Simulation summary

crystal; space group; theory; result
RbIrH2Cl8; P-1; hybrid DFT (HSE06); theoretical least direct gap 1.23 eV
Pd7Cu2 intermetallic; C2/m, monoclinic; DFT (r2SCAN); states at the Fermi level 1.14 per eV per atom
La2Ga intermetallic; Pnma, orthorhombic; DFT (r2SCAN); "reflectance (450 nm) 63 %; reflectance (550 nm) 63 %; reflectance (633 nm) 61 %; reflectance (650 nm) 61 %"
La4RhAl12 intermetallic; Im-3m, cubic; DFT (r2SCAN); "interband ε2 (3 eV) 18; interband ε2 (5 eV) 8.0"